Relaxed structures from a DFT study of these cases:
- an O vacancy with added F near the interface of amorphous HfO2 on amorphous SiO2
- an O vacancy near the interface of amorphous HfO2 on amorphous SiO2

They can include metastable forms and reference structures, such as a clean host or a free molecule. Learned potentials proposed many of the starting structures, and made any amorphous part.

A periodic cell (FHf40O149Si35, charge +1), relaxed in HSE06:
225
Lattice="11 0 0 0 11 0 0 0 24.3671" pbc="T T T"
O 7.01 3.669 0.09
Si 7.974 2.364 0.213
Hf 8.01 7.359 0.17
Hf 3.336 10.803 0.217
O 1.214 3.308 0.553
O 0.914 8.761 0.765
Hf 4.326 7.614 0.859
O 7.006 1.27 0.985
O 9.292 2.772 1.113
Hf 10.558 4.596 1.144
O 6.224 8.049 1.234
O 1.681 0.379 1.328
O 8.692 5.796 1.478
O 8.952 8.676 1.479
Hf 7.22 10.078 1.511
Hf 10.863 10.527 1.529
O 4.036 0.951 1.847
O 3.529 9.354 1.808
O 8.959 0.116 2.033
Hf 2.36 2.222 2.023
O 0.631 5.846 2.268
O 3.394 6.732 2.413
O 4.139 3.424 2.544
Hf 5.653 1.974 2.727
O 7.33 3.072 2.996
O 5.793 10.835 2.969
O 0.015 1.162 3.088
Hf 1.524 7.634 3.114
O 0.146 9.188 3.08
Hf 9.163 1.872 3.155
O 9.761 4.125 3.237
Hf 7.887 5.018 3.214
O 1.36 3.38 3.343
O 7.463 9.198 3.391
Hf 9.268 8.398 3.476
Hf 3.682 10.486 3.46
Hf 4.01 5.19 3.65
O 5.966 5.598 3.614
O 2.529 1.062 3.865
Hf 0.364 4.94 4.299
O 8.308 6.739 4.339
O 10.863 7.092 4.341
O 2.759 8.735 4.329
O 8.123 0.622 4.431
O 2.148 5.962 4.545
O 5.387 1.707 4.679
Hf 6.567 10.189 4.907
Hf 1.052 1.876 4.977
O 9.928 2.335 5.195
O 4.56 10.254 5.246
O 3.926 3.942 5.316
O 7.577 4.497 5.446
O 9.286 9.158 5.439
O 4.403 6.362 5.48
O 6.05 8.256 5.518
Hf 6.48 6.302 5.68
O 1.278 3.819 5.775
O 0.218 0.228 6.043
O 10.165 5.258 5.996
Hf 3.985 8.415 6.055
Hf 9.139 0.379 6.153
Hf 9.815 7.26 6.151
Hf 4.445 2.266 6.337
O 2.473 1.695 6.532
Hf 2.731 5.164 6.509
Hf 8.99 3.653 6.558
O 7.215 10.718 6.741
O 8.03 6.855 7.012
O 8.239 1.9 7.108
O 0.364 7.98 7.146
O 2.517 9.544 7.17
O 3.207 6.986 7.472
Hf 0.556 10.003 7.633
O 5.838 2.981 7.657
O 4.759 0.665 7.772
O 3.358 3.722 7.923
O 1.211 5.459 7.95
O 4.886 8.974 7.915
O 10.943 2.989 8.017
O 5.79 5.879 7.963
O 9.692 10.676 8.162
Hf 6.726 1.065 8.274
Hf 1.771 2.343 8.356
O 8.753 4.33 8.482
O 1.628 0.337 8.732
Hf 1.641 7.323 8.745
Hf 3.529 10.358 8.737
Hf 7.753 6.147 8.87
Hf 10.782 4.656 9.22
Hf 4.817 7.437 9.199
Hf 5.012 4.09 9.269
O 9.745 6.507 9.286
O 0.429 8.832 9.502
F 3.373 1.701 9.634
O 8.297 1.704 9.603
O 3.069 8.511 9.647
O 6.97 10.506 9.589
O 6.869 7.684 9.729
O 3.753 5.818 9.896
Hf 9.231 0.013 10.106
O 5.861 2.341 10.164
O 1.395 3.536 10.206
O 6.735 4.846 10.168
O 1.032 6.207 10.437
Hf 7.914 3.279 10.675
O 9.009 9.094 10.813
O 10.711 0.925 10.927
O 9.875 3.788 10.906
Hf 10.449 7.664 10.909
O 4.074 10.696 11.015
O 5.047 8.306 11.147
Hf 6.999 9.239 11.094
O 3.985 3.738 11.18
Hf 4.327 1.779 11.525
Hf 2.554 5.123 11.487
Hf 0.305 2.582 11.763
O 7.792 0.022 11.98
O 9.095 6.536 11.981
Si 4.222 9.404 12.007
O 2.376 1.748 12.315
O 7.885 2.588 12.484
O 0.505 7.836 12.553
O 5.629 1.423 12.904
O 1.04 4.305 12.908
O 3.003 8.977 12.932
Si 7.24 1.191 12.979
O 3.407 6.021 13.025
O 7.371 8.147 12.996
O 5.495 9.743 13.046
Si 8.525 7.024 13.38
O 0.273 1.958 13.666
Si 1.771 1.41 13.819
Si 0.193 7.547 14.099
Si 6.227 8.679 14.068
O 1.705 10.854 14.105
O 9.63 4.16 14.253
O 7.761 5.921 14.265
O 5.305 7.414 14.322
O 9.598 7.818 14.301
Si 0.238 4.496 14.373
Si 4.297 6.12 14.36
Si 2.342 9.424 14.358
O 7.676 0.851 14.492
O 5.069 4.701 14.561
O 0.473 6.065 14.615
O 2.767 2.116 14.854
O 1.172 8.503 14.938
Si 8.428 4.755 15.181
O 7.048 9.409 15.237
O 3.501 9.481 15.478
O 7.206 3.819 15.716
Si 7.734 10.84 15.725
O 0.687 3.815 15.762
O 3.501 6.372 15.755
Si 5.593 3.957 15.919
O 4.915 2.508 16.179
O 9.237 10.839 16.343
Si 3.38 2.033 16.352
O 9.173 5.386 16.459
O 0.31 1.428 16.865
O 6.818 0.314 16.955
O 3.13 0.569 16.951
Si 3.411 9.997 17.017
Si 0.88 2.949 17.106
O 5.074 4.846 17.183
Si 4.24 6.244 17.2
O 2.487 2.967 17.326
O 5.376 7.369 17.427
Si 10.038 0.646 17.512
O 4.806 9.854 17.729
O 2.415 9.086 17.899
Si 8.97 5.716 18.019
Si 6.214 10.422 18.143
O 7.676 6.594 18.22
O 9.162 1.804 18.267
O 3.142 6.52 18.352
O 0.151 3.48 18.457
O 7.076 9.092 18.483
O 10.241 6.537 18.553
Si 6.498 7.579 18.573
O 10.46 10.617 18.688
O 8.717 4.346 18.826
Si 2.632 7.923 19.023
Si 9.694 3.104 19.092
O 6.044 0.338 19.435
O 1.247 7.662 19.745
Si 10.718 7.25 19.911
O 5.947 7.21 20.051
O 3.671 8.42 20.177
Si 9.921 10.209 20.165
O 9.891 8.601 20.254
O 8.442 10.78 20.429
Si 7.043 0.532 20.666
O 9.685 2.87 20.71
O 7.218 2.113 20.836
O 10.545 6.197 21.134
Si 4.743 7.586 21.066
O 10.882 10.869 21.29
O 3.97 6.285 21.642
Si 8.37 2.866 21.668
O 6.333 10.939 21.973
O 7.823 4.333 22.052
O 5.407 8.485 22.264
O 0.983 1.873 22.633
Si 0.402 0.346 22.73
O 2.587 4.134 22.731
O 5.198 4.228 22.656
Si 10.638 6.599 22.699
Si 3.878 5.159 22.822
O 0.968 7.57 22.755
Si 6.144 9.735 22.994
O 8.542 2.048 23.079
O 1.703 10.308 23.068
Si 6.675 4.623 23.171
O 9.369 7.44 23.155
Si 1.971 2.841 23.495
O 6.736 6.145 23.621
O 10.742 5.339 23.716
Si 1.58 8.711 23.672
O 3.19 8.641 23.841
O 7.494 9.35 23.804
O 10.456 0.058 23.976
O 3.115 1.87 24.119
O 3.905 5.943 24.226
O 5.27 10.319 24.243

A periodic cell (FHf40O149Si35, net moment 1 μB), relaxed in HSE06:
225
Lattice="11 0 0 0 11 0 0 0 24.3671" pbc="T T T"
O 7.021 3.687 0.058
Hf 8.033 7.354 0.147
Si 7.978 2.376 0.179
Hf 3.346 10.77 0.214
O 1.202 3.276 0.55
O 0.855 8.754 0.623
O 7.018 1.267 0.93
Hf 4.336 7.593 0.888
O 9.293 2.807 1.069
Hf 10.581 4.609 1.14
O 6.244 8.018 1.199
O 1.684 0.283 1.284
O 9.018 8.708 1.398
Hf 10.851 10.451 1.422
O 8.714 5.83 1.494
Hf 7.26 10.09 1.466
O 3.512 9.307 1.834
O 4.016 0.913 1.854
O 9.002 0.142 1.966
Hf 2.274 2.129 2.042
O 0.646 5.856 2.274
O 4.149 3.386 2.528
O 3.433 6.708 2.457
Hf 5.651 1.96 2.717
O 0.13 1.331 2.899
O 5.834 10.809 2.932
O 7.368 3.025 2.97
O 0.176 9.138 3.007
Hf 9.217 1.875 3.094
O 9.807 4.117 3.214
Hf 7.899 4.975 3.219
Hf 1.593 7.619 3.18
O 7.522 9.145 3.285
O 1.476 3.435 3.384
Hf 9.311 8.294 3.398
Hf 3.723 10.462 3.475
O 5.979 5.511 3.625
Hf 4.01 5.103 3.678
O 2.547 1.022 3.885
O 8.165 0.594 4.347
Hf 0.381 4.972 4.312
O 8.343 6.678 4.33
O 10.907 7.096 4.377
O 2.745 8.76 4.39
O 5.348 1.7 4.646
O 2.183 5.966 4.57
Hf 6.651 10.095 4.837
Hf 1.107 1.945 4.953
O 9.992 2.312 5.147
O 4.66 10.174 5.205
O 3.869 3.881 5.318
O 9.254 9.099 5.303
O 7.647 4.438 5.428
O 6.117 8.163 5.39
O 4.474 6.266 5.56
O 0.288 0.152 5.704
Hf 6.539 6.236 5.696
O 1.263 3.849 5.804
O 10.18 5.295 6.004
Hf 9.199 0.329 6.058
Hf 4.07 8.342 6.073
Hf 9.818 7.301 6.185
Hf 4.444 2.205 6.36
O 2.403 1.633 6.598
Hf 9.083 3.617 6.558
Hf 2.736 5.135 6.565
O 7.282 10.662 6.673
O 8.376 1.836 7.12
O 8.048 6.811 7.052
O 0.415 8.062 7.12
O 2.769 9.656 7.317
Hf 0.842 10.096 7.275
O 3.057 7.013 7.357
O 4.844 0.611 7.597
O 5.909 2.912 7.618
O 5.082 8.66 7.808
O 9.809 10.372 7.776
O 3.407 3.649 7.944
O 10.966 3.054 7.988
O 1.238 5.466 8.025
O 5.838 5.764 8.068
Hf 6.773 0.982 8.202
Hf 1.733 2.309 8.418
O 8.81 4.274 8.464
O 0.927 0.497 8.732
Hf 1.637 7.396 8.753
Hf 7.769 6.033 8.927
Hf 4.163 10.13 8.914
Hf 5.101 4.034 9.25
Hf 10.799 4.665 9.254
O 9.775 6.506 9.27
Hf 4.915 7.398 9.398
O 6.258 10.458 9.503
O 8.451 1.181 9.63
F 3.271 1.322 9.579
O 0.402 8.954 9.562
O 3.125 8.41 9.658
Hf 10.076 10.818 9.748
O 6.951 7.581 9.85
O 3.805 5.75 9.92
O 5.913 2.189 10.1
O 1.383 3.524 10.244
O 6.876 4.611 10.18
O 1.044 6.251 10.478
Hf 7.976 2.91 10.591
O 9.056 9.296 10.679
O 9.843 3.692 10.888
Hf 10.402 7.696 10.898
O 3.97 3.615 11.034
Hf 7.029 9.345 10.968
O 10.814 0.893 11.178
O 4.041 10.609 11.231
Hf 2.599 5.082 11.444
O 5.125 8.283 11.41
Hf 4.303 1.687 11.498
Hf 0.299 2.615 11.869
O 8.984 6.657 11.915
O 7.256 10.908 12.139
Si 4.218 9.338 12.24
O 2.4 1.826 12.35
O 7.873 2.425 12.452
O 0.371 7.901 12.572
O 1.045 4.354 12.945
O 5.467 1.63 13.03
O 3.489 5.931 12.998
O 7.285 8.236 13.008
O 2.905 8.808 13.004
Si 7.031 1.185 13.079
Si 8.408 7.074 13.338
O 5.216 9.769 13.477
O 0.338 1.996 13.777
Si 1.838 1.444 13.856
Si 0.076 7.597 14.118
O 1.839 10.88 14.08
O 7.723 5.874 14.165
Si 6.184 8.681 14.169
O 9.652 4.167 14.268
O 9.479 7.799 14.317
Si 0.254 4.549 14.405
Si 4.331 6.061 14.364
O 5.372 7.322 14.417
Si 2.274 9.387 14.392
O 7.528 0.876 14.579
O 5.07 4.63 14.592
O 0.442 6.129 14.628
O 2.818 2.153 14.902
O 0.987 8.615 14.958
Si 8.415 4.777 15.142
O 7.078 9.368 15.33
O 3.374 9.365 15.567
O 7.228 3.826 15.734
O 3.488 6.313 15.743
O 0.718 3.894 15.807
Si 7.713 10.827 15.769
Si 5.613 3.929 15.955
O 4.961 2.475 16.27
O 9.253 10.882 16.29
Si 3.413 2.026 16.396
O 9.132 5.473 16.408
O 0.332 1.457 16.853
O 3.126 0.555 16.965
O 6.869 0.28 17.059
Si 0.911 2.973 17.113
Si 3.369 9.979 17.055
O 5.079 4.836 17.205
Si 4.224 6.224 17.191
O 2.513 2.965 17.363
O 5.356 7.349 17.444
Si 10.05 0.667 17.471
O 4.797 9.832 17.703
Si 8.962 5.733 17.981
O 2.378 9.123 17.996
O 9.18 1.817 18.241
Si 6.187 10.382 18.192
O 3.117 6.522 18.333
O 7.662 6.58 18.252
O 0.179 3.487 18.47
O 10.236 6.548 18.521
Si 6.464 7.535 18.604
O 7.027 9.052 18.571
O 10.443 10.611 18.636
O 8.735 4.346 18.763
Si 2.617 7.906 19.047
Si 9.71 3.114 19.066
O 5.983 0.289 19.488
O 1.242 7.611 19.77
Si 10.701 7.238 19.895
O 5.911 7.123 20.07
Si 9.918 10.212 20.118
O 3.666 8.396 20.194
O 9.893 8.605 20.224
O 8.438 10.78 20.402
Si 7.035 0.521 20.669
O 9.683 2.881 20.681
O 7.218 2.105 20.799
O 10.501 6.182 21.111
Si 4.731 7.56 21.085
O 10.903 10.883 21.216
Si 8.366 2.865 21.633
O 3.938 6.285 21.684
O 7.814 4.331 22.003
O 6.359 10.956 22.007
O 5.415 8.492 22.24
O 1.009 1.869 22.59
O 5.201 4.229 22.639
Si 0.439 0.337 22.659
Si 10.656 6.593 22.672
O 1.011 7.535 22.667
O 2.595 4.118 22.756
Si 3.878 5.146 22.85
O 8.542 2.056 23.044
Si 6.153 9.725 22.992
O 1.741 10.292 22.978
Si 6.683 4.63 23.135
O 9.403 7.449 23.14
Si 1.976 2.815 23.501
O 6.766 6.155 23.563
Si 1.599 8.696 23.583
O 10.764 5.344 23.703
O 3.2 8.619 23.841
O 7.513 9.335 23.776
O 10.476 0.052 23.89
O 3.106 1.826 24.113
O 3.927 5.916 24.258
O 5.29 10.286 24.259

A periodic cell (FHf40O149Si35, net moment 1 μB), relaxed in HSE06:
225
Lattice="11 0 0 0 11 0 0 0 24.3671" pbc="T T T"
O 7.017 3.681 0.066
Si 7.984 2.376 0.183
Hf 8.041 7.334 0.164
Hf 3.333 10.771 0.192
O 0.79 8.741 0.547
O 1.222 3.25 0.585
O 7.015 1.262 0.92
Hf 4.327 7.602 0.891
O 9.296 2.812 1.073
O 1.655 0.252 1.225
Hf 10.602 4.607 1.16
O 6.242 8.002 1.216
O 9.024 8.7 1.407
Hf 10.828 10.402 1.382
O 8.749 5.824 1.526
Hf 7.264 10.067 1.471
O 3.47 9.278 1.846
O 3.989 0.895 1.855
O 8.997 0.13 1.964
Hf 2.205 2.05 2.099
O 0.693 5.793 2.334
O 4.174 3.383 2.534
O 3.446 6.694 2.472
Hf 5.659 1.95 2.663
O 0.148 1.339 2.831
O 5.845 10.79 2.913
O 7.386 3.004 2.968
O 0.206 9.078 2.983
Hf 9.25 1.865 3.096
O 9.845 4.092 3.241
Hf 1.622 7.578 3.24
Hf 7.936 4.938 3.253
O 7.539 9.122 3.3
Hf 9.333 8.264 3.412
O 1.52 3.37 3.51
Hf 3.749 10.425 3.476
O 6.014 5.514 3.634
Hf 4.053 5.089 3.665
O 2.514 0.907 3.864
O 8.195 0.574 4.349
Hf 0.432 4.893 4.384
O 8.359 6.663 4.355
O 10.929 7.048 4.406
O 2.794 8.709 4.448
O 5.401 1.682 4.604
O 2.212 5.915 4.618
Hf 6.687 10.106 4.839
Hf 1.141 1.865 5.044
O 10.009 2.289 5.174
O 4.698 10.172 5.213
O 3.976 3.923 5.332
O 9.277 9.057 5.314
O 7.673 4.429 5.442
O 6.171 8.187 5.475
O 0.293 0.019 5.614
O 4.506 6.322 5.563
Hf 6.577 6.235 5.686
O 1.374 3.769 5.992
O 10.223 5.255 6.042
Hf 9.232 0.328 6.054
Hf 4.141 8.371 6.109
Hf 9.854 7.273 6.203
Hf 4.558 2.233 6.313
O 2.647 1.519 6.465
Hf 9.1 3.601 6.635
Hf 2.827 5.17 6.593
O 7.308 10.666 6.684
O 8.076 6.778 7.065
O 0.467 8.047 7.127
O 8.411 1.809 7.152
Hf 0.832 10.101 7.264
O 2.785 9.696 7.353
O 3.195 7.03 7.467
O 4.905 0.603 7.592
O 5.995 2.892 7.644
O 9.823 10.355 7.766
O 3.47 3.665 7.907
O 5.092 8.762 7.912
Hf 1.657 2.393 8.031
O 10.819 3.176 8.018
O 1.29 5.51 8.055
O 5.829 5.79 8.082
Hf 6.818 0.971 8.232
O 8.724 4.277 8.53
O 0.917 0.581 8.65
Hf 1.684 7.435 8.768
Hf 4.088 10.288 8.888
Hf 7.772 6.056 8.954
Hf 5.1 4.016 9.25
Hf 10.804 4.71 9.295
O 9.775 6.543 9.279
Hf 4.899 7.36 9.353
F 3.275 1.329 9.455
O 0.448 9.008 9.556
O 6.149 10.443 9.568
O 8.437 1.177 9.659
O 3.195 8.489 9.669
Hf 10.121 10.878 9.728
O 6.923 7.616 9.83
O 3.806 5.777 9.923
O 5.907 2.198 10.096
O 6.83 4.654 10.222
O 1.343 3.637 10.291
O 1.074 6.351 10.495
Hf 7.958 2.961 10.581
O 9.08 9.341 10.64
O 9.812 3.732 10.912
Hf 10.424 7.752 10.889
O 3.956 3.637 11.003
Hf 7.078 9.375 10.991
O 10.835 0.916 11.18
O 3.921 10.65 11.185
O 5.117 8.382 11.275
Hf 4.249 1.709 11.45
Hf 2.562 5.088 11.433
Hf 0.294 2.658 11.849
O 8.984 6.718 11.898
Si 4.171 9.368 12.162
O 7.29 10.931 12.159
O 2.385 1.882 12.337
O 7.822 2.472 12.442
O 0.345 7.96 12.583
O 5.422 1.618 12.973
O 1.028 4.389 12.958
O 3.469 5.941 12.987
O 7.255 8.253 12.979
O 2.898 8.802 12.968
Si 6.997 1.223 13.065
Si 8.398 7.107 13.327
O 5.192 9.785 13.384
Si 1.821 1.467 13.835
O 0.324 2.018 13.763
O 1.849 10.894 14.015
O 7.714 5.903 14.147
Si 0.052 7.639 14.126
Si 6.141 8.714 14.13
O 9.633 4.189 14.265
Si 4.308 6.079 14.35
O 9.451 7.848 14.314
Si 0.231 4.579 14.409
O 5.339 7.353 14.383
Si 2.273 9.404 14.356
O 7.459 0.939 14.583
O 5.056 4.653 14.582
O 0.401 6.165 14.631
O 2.796 2.162 14.895
O 0.988 8.648 14.953
Si 8.396 4.802 15.132
O 7.023 9.42 15.287
O 3.378 9.392 15.532
O 7.208 3.852 15.722
O 3.471 6.332 15.731
O 0.697 3.921 15.81
Si 7.666 10.87 15.753
Si 5.592 3.944 15.944
O 4.939 2.49 16.254
O 9.212 10.913 16.259
Si 3.392 2.034 16.386
O 9.109 5.497 16.4
O 0.301 1.469 16.839
O 3.106 0.561 16.951
Si 3.356 9.984 17.032
O 6.841 0.296 17.064
Si 0.887 2.982 17.105
O 5.055 4.846 17.195
Si 4.202 6.234 17.181
O 2.489 2.968 17.355
O 5.332 7.361 17.433
Si 10.016 0.678 17.453
O 4.778 9.842 17.695
Si 8.937 5.742 17.976
O 2.369 9.115 17.966
O 9.152 1.825 18.232
O 7.632 6.582 18.242
Si 6.166 10.389 18.194
O 3.096 6.521 18.325
O 0.155 3.492 18.464
O 10.206 6.557 18.524
Si 6.439 7.541 18.595
O 7.007 9.056 18.56
O 10.401 10.609 18.609
O 8.71 4.351 18.75
Si 2.598 7.909 19.033
Si 9.685 3.12 19.057
O 5.959 0.282 19.501
O 1.219 7.619 19.749
Si 10.681 7.241 19.898
O 5.887 7.127 20.06
Si 9.899 10.22 20.105
O 3.642 8.391 20.188
O 9.881 8.613 20.23
O 8.416 10.778 20.397
Si 7.014 0.511 20.681
O 9.656 2.885 20.671
O 7.193 2.095 20.817
O 10.487 6.178 21.11
Si 4.707 7.554 21.08
O 10.886 10.911 21.188
Si 8.348 2.862 21.634
O 3.921 6.275 21.68
O 7.795 4.328 22.006
O 6.349 10.936 22.021
O 5.398 8.478 22.24
Si 0.421 0.341 22.643
O 0.98 1.878 22.608
O 1.025 7.519 22.626
O 5.188 4.231 22.656
Si 10.669 6.579 22.672
O 2.583 4.114 22.78
Si 3.862 5.146 22.858
O 1.724 10.29 22.936
O 8.543 2.061 23.045
Si 6.146 9.7 23.001
Si 6.673 4.626 23.146
O 9.412 7.423 23.157
Si 1.978 2.798 23.517
Si 1.584 8.697 23.541
O 6.767 6.148 23.581
O 10.796 5.342 23.72
O 3.18 8.629 23.838
O 7.509 9.306 23.778
O 10.448 0.038 23.863
O 3.121 1.784 24.053
O 3.914 5.931 24.258
O 5.286 10.247 24.278

A periodic cell (FHf40O149Si35, charge -1), relaxed in HSE06:
225
Lattice="11 0 0 0 11 0 0 0 24.3671" pbc="T T T"
O 7.052 3.671 0.077
Si 8.021 2.369 0.207
Hf 8.023 7.357 0.208
Hf 3.352 10.804 0.209
O 1.229 3.312 0.552
O 0.91 8.785 0.717
O 7.043 1.267 0.938
Hf 4.334 7.612 0.863
O 9.326 2.781 1.111
Hf 10.566 4.607 1.174
O 6.235 8.055 1.213
O 1.688 0.382 1.29
O 8.699 5.816 1.523
O 8.995 8.693 1.465
Hf 7.271 10.101 1.509
Hf 10.88 10.519 1.514
O 4.051 0.95 1.835
O 3.567 9.364 1.787
O 8.992 0.14 2.014
Hf 2.359 2.21 2.039
O 0.644 5.852 2.276
O 3.412 6.733 2.414
O 4.149 3.43 2.521
Hf 5.672 1.987 2.707
O 5.851 10.848 2.938
O 0.06 1.209 3.038
O 7.363 3.068 2.986
O 0.18 9.175 3.062
Hf 9.197 1.885 3.172
O 9.79 4.121 3.244
Hf 1.563 7.62 3.167
Hf 7.896 5.019 3.294
O 1.404 3.402 3.356
O 7.505 9.169 3.357
Hf 9.31 8.368 3.485
Hf 3.735 10.485 3.457
O 5.979 5.581 3.64
Hf 4.026 5.179 3.67
O 2.547 1.043 3.849
Hf 0.373 4.95 4.332
O 2.807 8.742 4.309
O 8.167 0.614 4.405
O 8.359 6.729 4.38
O 10.896 7.09 4.368
O 5.378 1.746 4.628
O 2.164 5.98 4.55
Hf 6.641 10.143 4.904
Hf 1.092 1.896 4.974
O 9.948 2.341 5.218
O 4.649 10.214 5.195
O 3.903 3.96 5.298
O 9.312 9.135 5.411
O 7.608 4.492 5.472
O 4.42 6.35 5.527
O 6.113 8.212 5.521
O 1.283 3.841 5.788
Hf 6.492 6.272 5.805
O 0.266 0.21 5.913
O 10.159 5.258 6.01
Hf 4.041 8.406 6.078
Hf 9.158 0.403 6.166
Hf 9.822 7.255 6.191
Hf 4.501 2.304 6.334
O 2.495 1.728 6.51
Hf 9.008 3.63 6.643
Hf 2.742 5.181 6.551
O 7.28 10.689 6.703
O 2.638 9.629 7.029
O 8.216 1.886 7.148
O 8.056 6.873 7.078
O 0.424 7.984 7.117
O 3.173 7.009 7.493
Hf 0.697 10.019 7.485
O 4.84 0.667 7.56
O 5.842 3.045 7.635
O 3.361 3.735 7.927
O 4.943 8.943 7.906
O 10.922 3.009 7.994
O 1.206 5.458 7.961
O 5.832 5.922 7.977
O 9.856 10.699 8.032
Hf 1.763 2.353 8.336
Hf 6.721 0.958 8.409
O 8.751 4.351 8.536
O 1.666 0.334 8.664
Hf 3.666 10.43 8.68
Hf 1.599 7.329 8.784
Hf 7.741 6.208 8.972
Hf 5.071 4.079 9.282
Hf 10.786 4.665 9.264
O 9.775 6.536 9.264
Hf 4.76 7.505 9.32
O 7.471 10.312 9.31
F 3.407 1.612 9.517
O 0.371 8.861 9.48
O 8.398 1.618 9.639
O 3.013 8.605 9.563
O 6.781 7.702 9.837
O 3.792 5.814 9.94
Hf 9.386 10.863 9.979
O 5.995 2.374 10.091
O 5.204 10.923 10.122
O 1.416 3.496 10.175
O 6.775 4.852 10.2
O 1.051 6.179 10.456
Hf 7.956 3.225 10.646
O 10.793 0.874 10.898
O 9.927 3.741 10.912
Hf 10.416 7.712 10.919
O 9.003 9.107 10.937
Hf 6.807 9.46 11
O 3.997 3.573 11.064
O 4.897 8.509 11.194
Hf 4.399 1.475 11.393
Hf 2.619 4.994 11.449
Hf 0.354 2.498 11.755
O 7.684 0.064 11.925
O 9.093 6.478 11.908
Si 4.047 9.62 12.186
O 2.427 1.709 12.262
O 7.918 2.6 12.491
O 0.489 7.899 12.552
O 5.621 1.495 12.884
O 1.053 4.26 12.905
O 7.31 8.118 12.862
Si 7.218 1.222 12.96
O 3.46 5.897 12.99
O 3.089 8.714 13.191
O 5.476 9.781 13.177
Si 8.467 7.013 13.266
O 0.349 1.851 13.65
Si 1.869 1.341 13.769
Si 6.243 8.636 14.013
Si 0.134 7.573 14.077
O 1.864 10.796 14.125
O 7.746 5.884 14.169
O 9.527 7.794 14.223
O 9.639 4.138 14.261
Si 0.244 4.506 14.334
Si 4.322 6.092 14.323
O 5.364 7.348 14.338
O 7.67 0.815 14.459
Si 2.341 9.32 14.48
O 5.083 4.674 14.577
O 0.447 6.081 14.562
O 2.808 2.093 14.842
O 1.039 8.53 15.003
Si 8.423 4.774 15.136
O 7.141 9.302 15.19
O 0.696 3.835 15.734
O 7.224 3.839 15.739
O 3.503 6.361 15.717
O 3.416 9.364 15.69
Si 7.703 10.774 15.665
Si 5.607 3.968 15.938
O 4.929 2.526 16.235
Si 3.394 2.034 16.341
O 9.139 5.468 16.411
O 9.177 10.83 16.361
O 6.687 0.223 16.833
O 0.279 1.431 16.827
O 3.163 0.585 16.99
Si 0.871 2.947 17.057
O 5.085 4.885 17.19
Si 4.258 6.291 17.152
Si 3.356 10.01 17.157
O 2.472 2.961 17.303
O 5.415 7.403 17.361
Si 10.015 0.647 17.484
O 4.724 9.844 17.938
Si 8.959 5.732 17.982
O 2.316 9.181 18.079
Si 6.184 10.424 18.123
O 9.142 1.798 18.256
O 3.182 6.61 18.317
O 7.685 6.617 18.264
O 0.139 3.477 18.413
Si 6.492 7.603 18.546
O 7.075 9.115 18.472
O 10.241 6.516 18.551
O 10.476 10.63 18.66
O 8.703 4.341 18.755
Si 9.685 3.111 19.05
Si 2.616 7.937 19.084
O 6.145 0.427 19.358
O 1.262 7.533 19.795
Si 10.71 7.214 19.919
O 5.908 7.234 20.011
Si 9.964 10.214 20.141
O 9.937 8.606 20.226
O 3.629 8.419 20.265
O 8.491 10.785 20.427
Si 7.089 0.534 20.638
O 9.693 2.9 20.672
O 7.243 2.108 20.868
Si 4.745 7.576 21.083
O 10.485 6.188 21.153
O 10.928 10.879 21.259
O 3.999 6.252 21.637
Si 8.403 2.883 21.664
O 6.343 10.877 21.891
O 7.839 4.346 22.035
O 5.44 8.445 22.278
O 0.998 1.879 22.624
Si 0.43 0.346 22.714
O 2.605 4.128 22.728
O 5.224 4.214 22.666
Si 10.622 6.608 22.714
O 0.963 7.57 22.73
Si 3.901 5.143 22.831
Si 6.166 9.725 22.976
O 1.733 10.308 23.029
O 8.609 2.077 23.071
Si 6.702 4.626 23.17
O 9.364 7.462 23.168
Si 1.985 2.839 23.503
O 6.764 6.144 23.619
Si 1.591 8.713 23.641
O 10.733 5.354 23.733
O 3.197 8.621 23.826
O 7.509 9.363 23.802
O 10.474 0.048 23.946
O 3.136 1.867 24.097
O 3.926 5.934 24.226
O 5.27 10.349 24.178
